{"formula": "C6H7O2P", "sg": "Pna2_1, No. 33", "xc": "r²SCAN+rVV10", "electron effective mass m* [m₀]": 2.80}
{"formula": "CeIrIn", "sg": "P-62m, No. 189", "xc": "DFT (r2SCAN)", "ρλ along the worst axis [×10⁻¹⁶ Ω m²]": 31.2}